Computed values

[revPBE] zinc-blende Si0.5Ge0.5: atomic volume = 22.2 A^3/atom